When a Hf atom (bonded to 4 Cl, and to 2 O of the surface) of intact adsorbed HfCl4 on bare non-crystalline InGaZnO$_4$ (areal coverage of 0.86 per square nanometer) is calculated with HSE06 ΔSCF on r2SCAN+rVV10 geometries (remark: not checked against measurements; one small patch, and a learned potential made the glass; less sure for a transition metal in a compound), the Hf 4f7/2 core-level shift with respect to Hf bound to 4 Cl atoms in gaseous HfCl$_4$ is -1.06 eV.
When tin on the hafnium site adjacent to a nitrogen interstitial defect in baddeleyite-type HfO$_2$ (charge +3, C1 symmetry, local vibrational mode: the 2nd highest of 2) is calculated with HSE06 at r2SCAN's lattice (remark: its lab check passed, but had no case like this; the structure may be metastable in r2SCAN; may lie within the host's longitudinal optical band), the harmonic vibrational frequency (96-site supercell, single k-point) is 974 cm⁻¹.